Simulation summary

According to MACE-MPA-0 (machine-learned potential), In<sub>2</sub>Ga<sub>2</sub>S<sub>5</sub>Se (space group C2) has a lowest zone-center optical phonon frequency (negative if imaginary) of 43.75 cm^-1.